{"compound": "(0001)-cut slab of B4 (wurtzite, P63mc) GaN with 7 cationic layers and vacuum on both sides", "system": "2×2 supercell, 3 OH⁻ added on the face P points toward and 3 H⁺ on the opposite face, 1 substitutional In_Ga per 35 Å² in the outermost cation layer of that opposite face", "method": "r²SCAN on r²SCAN+rVV10 geometries", "remark": "the same calculation in r2SCAN+rVV10 missed its lab check", "In segregation energy relative to the film center, negative when favorable [eV per In]": 0.018}